HSE06 hybrid DFT run on wurtzite LiBr finished: computed smallest direct gap = 6.038 eV [measured: LiBr (Fm-3m): band gap = 7.9 eV]
HSE06 hybrid DFT run on Al2In2PAs3(11-20) slab [P3m1], 8.2 Å thick finished: computed smallest direct gap = 2.217 eV
HSEsol run on Cd2STe [Pmn21], (100) surface, 6.5 Å film finished: computed smallest direct gap = 2.404 eV
HISS run on LuSbI6 [C2] finished: computed smallest direct gap = 3.489 eV